Simulation summary

a 5-atom Re cluster on monolayer MoTe2, lowest flat-lying form | r2SCAN+rVV10 (remark: the flat form isn't level) | d_min(Re-Re) in the cluster 2.27 Å | shortest bond length to surface Te 2.58 Å | net Bader charge of the cluster 0.46 e | Σm_Hirshfeld over the cluster atoms (spin only) 2.2 μB | cluster/support interaction energy with the isolated cluster kept at its adsorbed geometry (positive for attraction) 4.72 eV
adsorbed rhenium cluster of 4 atoms on single-layer MoSe2, lowest-energy non-flat-lying structure | r2SCAN+rVV10 | d_min(Re-Re) in the cluster 2.37 Å | shortest bond length to surface Se 2.36 Å | net Bader charge of the cluster 0.94 e | Σm_Hirshfeld over the cluster atoms (spin only) 0.2 μB | cluster/support interaction energy with the isolated cluster kept at its adsorbed geometry (positive for attraction) 5.85 eV
Re_4 on fully CH3-terminated Si(111) (one CH3 on each top Si atom), lowest-energy non-flat-lying structure | r2SCAN+rVV10 (remark: may include a change of the surface itself) | d_min(Re-Re) in the cluster 2.24 Å | shortest bond length to surface H 2.14 Å | net Bader charge of the cluster 0.03 e | Σm_Hirshfeld over the cluster atoms (spin only) 0.1 μB | cluster/support interaction energy with the isolated cluster kept at its adsorbed geometry (positive for attraction) 0.84 eV
a 2-atom Re cluster on bare GaN(10-10), lowest heaped or upright form | r2SCAN+rVV10 | d_min(Re-Re) in the cluster 2.16 Å | shortest bond length to surface N 2.12 Å | net Bader charge of the cluster 0.50 e | Σm_Hirshfeld over the cluster atoms (spin only) 1.9 μB | cluster/support interaction energy with the isolated cluster kept at its adsorbed geometry (positive for attraction) 4.63 eV